{"formula": "HfTiGe2O8", "sg": "Immm", "xc": "HSEsol", "remark": "doubtful: it includes the strain energy of another functional's geometry", "energy of mixing from TiGeO4 and HfGeO4 in the Cmmm structure [meV/atom]": 7.050}